Simulation summary

r2SCAN on HSE06 geometries run on monoclinic hafnium(IV) oxide (P2₁/c, no. 14), Ti–O complex (Ti_{Hf}–Oᵢ), charge +1, spin 1/2, about C1 symmetry, nucleus: O with 1 O at 1.36 Å, 1 Ti at 2.10 Å and 2 Hf at 2.35 to 2.37 Å, 1.36 Å from the atom with the most spin (remark: in a test radical the isotropic part was over 25% off the all-electron value) finished: ¹⁷O hyperfine coupling (Axx + Ayy + Azz)/3 = -30.4 MHz, ¹⁷O anisotropic hfi parameter (A∥ − a)/2 = -37.3 MHz